Calculated properties

Compound, Symmetry, Case, Functional, Remark, Result
β-Si3N4, P63/m, "Sr on Si's site, charge -2, Sr relaxed off the site, like an interstitial beside a vacancy, no free-carrier scattering, 1e20 defects/cm³, averaged over directions", PBEsol (partly with r2SCAN force constants) + T-matrix and Boltzmann transport, the same calculation in r2SCAN missed its lab check on dopants that give free carriers; the defect's scattering is probably a little low; this method makes the pure crystal's conductivity far too high, lattice thermal conductivity at 300 K (free paths limited by boundaries to 20 nm) 14.1 W/(m K); lattice thermal conductivity at 300 K (free paths limited by boundaries to 100 nm) 23.9 W/(m K); lattice thermal conductivity at 300 K (free paths limited by boundaries to 1000 nm) 35.9 W/(m K)
ZnInGaO4 (indium gallium zinc oxide), R3m, "point defect Sb_Zn, ordered model, charge +3, no free-carrier scattering, 1e20 defects/cm³", r2SCAN + T-matrix and Boltzmann transport, "this method missed its lab check on dopants that give free carriers; the defect's scattering is probably a little low; the real, disordered material conducts heat much less well", lattice thermal conductivity at 300 K (along c) 13.6 W/(m K)
beta-gallium(III) oxide, C2/m, "point defect Pb_Ga, octahedral Ga site, charge +1, no free-carrier scattering, 1e20 defects/cm³, axes b < c < a", HSE06 (partly with r2SCAN force constants) + T-matrix and Boltzmann transport, the same calculation in r2SCAN missed its lab check on dopants that give free carriers; the defect's scattering is probably a little low, lattice thermal conductivity at 300 K (along a) 9.70 W/(m K); lattice thermal conductivity at 300 K (along b) 15.7 W/(m K); lattice thermal conductivity at 300 K (perpendicular to a and b) 12.7 W/(m K)
4H-silicon carbide, -, "point defect W_Si, 4H polytype, quasi-cubic (k) Si site, charge +1, 1 unpaired electron, no free-carrier scattering, averaged over directions", PBEsol (partly with r2SCAN force constants) + T-matrix and Boltzmann transport, "the same calculation in r2SCAN missed its lab check on dopants that give free carriers; the defect's scattering is probably a little low; leaves out scattering by the defect's spin or reorientation; rough, as it's largely extrapolated to long waves; rough, as its electronic state depends on the k-points; the force constants are rough; sensitive to a small gap between the defect's levels", lattice thermal conductivity at 300 K (1e21 defects/cm³) 23.5 W/(m K)
c-boron phosphide, -, "point defect F_P, charge -1, 1 unpaired electron, F relaxed off the site, no free-carrier scattering", HSE06 (partly with r2SCAN force constants) + T-matrix and Boltzmann transport, "the same calculation in r2SCAN missed its lab check on dopants that give free carriers; leaves out scattering by the defect's spin or reorientation; from a small supercell, whose images affect the defect strongly", lattice thermal conductivity at 300 K (1e17 defects/cm³) 531 W/(m K); lattice thermal conductivity at 300 K (1e18 defects/cm³) 501 W/(m K); lattice thermal conductivity at 300 K (1e19 defects/cm³) 366 W/(m K); lattice thermal conductivity at 300 K (1e20 defects/cm³) 162 W/(m K); lattice thermal conductivity at 300 K (1e21 defects/cm³) 55.4 W/(m K)
corundum (aluminum oxide), -, "point defect Fe_i, neutral, 2 unpaired electrons, 1e20 defects/cm³, averaged over directions", r2SCAN + T-matrix and Boltzmann transport, this method missed its lab check; leaves out scattering by the defect's spin or reorientation; may not be converged in the phonon mesh, "lattice thermal conductivity at 300 K (with only the defect's force-constant change, as if it had no mass) 27.0 W/(m K)"
cubic aluminum antimonide, -, "point defect P_Al, charge +1, 1 unpaired electron, no free-carrier scattering, 1e20 defects/cm³", PBEsol (partly with r2SCAN force constants) + T-matrix and Boltzmann transport, "the same calculation in r2SCAN missed its lab check on dopants that give free carriers; the defect's scattering is probably a little low; leaves out scattering by the defect's spin or reorientation; from a small supercell, whose images affect the defect strongly", lattice thermal conductivity at 300 K (free paths limited by boundaries to 20 nm) 3.94 W/(m K); lattice thermal conductivity at 300 K (free paths limited by boundaries to 100 nm) 8.04 W/(m K); lattice thermal conductivity at 300 K (free paths limited by boundaries to 1000 nm) 14.4 W/(m K)
rutile tin dioxide, -, "point defect Cu_i, charge +2, 1 unpaired electron, no free-carrier scattering, 1e20 defects/cm³", HSE06 (partly with r2SCAN force constants) + T-matrix and Boltzmann transport, the same calculation in r2SCAN missed its lab check on dopants that give free carriers; the defect's scattering is probably a little low; leaves out scattering by the defect's spin or reorientation, lattice thermal conductivity at 300 K (perpendicular to c) 25.4 W/(m K); lattice thermal conductivity at 300 K (along c) 38.7 W/(m K)
wurtzite indium nitride, -, "point defect Mo_In, charge +3, no free-carrier scattering, averaged over directions", r2SCAN + T-matrix and Boltzmann transport, this method missed its lab check on dopants that give free carriers; the defect's scattering is probably a little low; the change in the bonds probably reaches beyond the atoms calculated, lattice thermal conductivity at 300 K (1e17 defects/cm³) 117 W/(m K); lattice thermal conductivity at 300 K (1e18 defects/cm³) 115 W/(m K); lattice thermal conductivity at 300 K (1e19 defects/cm³) 95.9 W/(m K); lattice thermal conductivity at 300 K (1e20 defects/cm³) 52.8 W/(m K); lattice thermal conductivity at 300 K (1e21 defects/cm³) 20.5 W/(m K)
zinc-blende ZnSe, F-43m, "interstitial H, charge +1, no free-carrier scattering, 1e20 defects/cm³", r2SCAN + T-matrix and Boltzmann transport, "this method missed its lab check on dopants that give free carriers; the defect's scattering is probably a little low; rough, as an atom is too loosely held to be harmonic", lattice thermal conductivity at 300 K (free paths limited by boundaries to 20 nm) 3.33 W/(m K); lattice thermal conductivity at 300 K (free paths limited by boundaries to 100 nm) 5.68 W/(m K); lattice thermal conductivity at 300 K (free paths limited by boundaries to 1000 nm) 8.38 W/(m K)
zincblende indium arsenide, F-43m, "point defect Mo_In, charge +1, 2 unpaired electrons, no free-carrier scattering, 1e20 defects/cm³", HSE06 (partly with r2SCAN force constants) + T-matrix and Boltzmann transport, the same calculation in r2SCAN missed its lab check on dopants that give free carriers; the defect's scattering is probably a little low; leaves out scattering by the defect's spin or reorientation, lattice thermal conductivity at 300 K (with only the defect's force-constant change) 21.1 W/(m K)
wurtzite aluminum nitride, P6_3mc, "point defect Pd_Al, charge -3, no free-carrier scattering, 1e20 defects/cm³, averaged over directions", PBEsol (partly with r2SCAN force constants) + T-matrix and Boltzmann transport, "the same calculation in r2SCAN missed its lab check on dopants that give free carriers; the defect's scattering is probably a little low; from a small supercell, whose images affect the defect strongly; rough, as an atom is too loosely held to be harmonic", lattice thermal conductivity at 300 K (with only the defect's force-constant change) 113 W/(m K)
cubic boron arsenide, F-43m, "point defect W_i, neutral, 1e20 defects/cm³", HSE06 (partly with r2SCAN force constants) + T-matrix and Boltzmann transport, "the same calculation in r2SCAN missed its lab check; from a small supercell, whose images affect the defect strongly", "lattice thermal conductivity at 300 K (with only the defect's force-constant change, as if it had no mass) 93.9 W/(m K)"
ZnTe, F-43m, "Ge on Zn's site, neutral, 1e20 defects/cm³", HSE06 (partly with r2SCAN force constants) + T-matrix and Boltzmann transport, "the same calculation in r2SCAN missed its lab check; from a small supercell, whose images affect the defect strongly", lattice thermal conductivity at 300 K (with only the defect's mass change) 17.9 W/(m K); lattice thermal conductivity at 300 K (with only the defect's force-constant change) 7.33 W/(m K)
diamond (carbon), -, "point defect Ar_i, neutral", HSE06 (partly with r2SCAN force constants) + T-matrix and Boltzmann transport, "the same calculation in r2SCAN missed its lab check; from a small supercell, whose images affect the defect strongly", lattice thermal conductivity at 300 K (1e17 defects/cm³) 2590 W/(m K); lattice thermal conductivity at 300 K (1e18 defects/cm³) 2430 W/(m K); lattice thermal conductivity at 300 K (1e19 defects/cm³) 1660 W/(m K); lattice thermal conductivity at 300 K (1e20 defects/cm³) 671 W/(m K)
zincite (zinc oxide), -, "point defect N_O, neutral, 1 unpaired electron, 1e20 defects/cm³, averaged over directions", PBEsol (partly with r2SCAN force constants) + T-matrix and Boltzmann transport, the same calculation in r2SCAN missed its lab check; leaves out scattering by the defect's spin or reorientation; the change in the bonds probably reaches beyond the atoms calculated; sensitive to a small gap between the defect's levels, lattice thermal conductivity at 300 K (free paths limited by boundaries to 20 nm) 9.76 W/(m K); lattice thermal conductivity at 300 K (free paths limited by boundaries to 100 nm) 18.9 W/(m K); lattice thermal conductivity at 300 K (free paths limited by boundaries to 1000 nm) 30.9 W/(m K)